Simulation summary

SrPd3P (C2/m, monoclinic), neutral P interstitial, 30 atoms/cell
functional: r²SCAN
density of electronic states g(E) within roughly 0.4 eV on either side of the Fermi level: 0.333 states/eV per atom

Zr6NO (R-3, rhombohedral)
functional: HSEsol
density of electronic states g(E) within roughly 0.4 eV on either side of the Fermi level: 0.456 states/eV per atom

Ca2Zn3GaGe4 (P-4m2, tetragonal)
functional: r²SCAN
density of electronic states g(E) within roughly 0.4 eV on either side of the Fermi level: 0.197 states/eV per atom

Rh7In3 (P-1), neutral In vacancy (next to 12 Rh), 30-atom cell
functional: r2SCAN+D3(BJ)
density of electronic states g(E) within roughly 0.4 eV on either side of the Fermi level: 1.079 states/eV per atom

Sc3Ru2Cu (P4/mmm, tetragonal)
functional: optB88-vdW
density of electronic states g(E) within roughly 0.4 eV on either side of the Fermi level: 0.559 states/eV per atom

Ti2Pt3Pd3 (P6_3/mmc, hexagonal)
functional: BEEF-vdW
density of electronic states g(E) within roughly 0.4 eV on either side of the Fermi level: 0.426 states/eV per atom

VTaCSe2, Br replacing Se (next to 3 Ta) in a sheet, x_Br = 25%
functional: r²SCAN
density of electronic states g(E) within roughly 0.4 eV on either side of the Fermi level: 0.342 states/eV per atom

Mn3Fe2Ge3 (Fmmm)
functional: PBEsol
density of electronic states g(E) within roughly 0.4 eV on either side of the Fermi level: 0.859 states/eV per atom
spin polarization ratio near the Fermi energy: -5.31 %
maximum spin magnetic moment on a single atom: 2.321 Bohr magnetons
E_MAE (easy axis > 0): 0.003 meV per atom
MAE per unit volume (positive for easy-axis anisotropy): 0.038 MJ/m³
atomic orbital magnetic moment (most magnetic element): 0.013 Bohr magnetons